Computed values

* Ga2O3 [#167], corundum lattice, sheared along [1-100] on the (0001) plane, remaining stresses kept at zero: r²SCAN d(Ga–O) of the most stretched bond at shear strain γ = 0% 2.076 Å, d(Ga–O) of the most stretched bond at shear strain γ = 1.4% 2.094 Å, d(Ga–O) of the most stretched bond at shear strain γ = 3.5% 2.123 Å, d(Ga–O) of the most stretched bond at shear strain γ = 7% 2.179 Å, d(Ga–O) of the most stretched bond at shear strain γ = 10.5% 2.247 Å, d(Ga–O) of the most stretched bond at shear strain γ = 14% 2.333 Å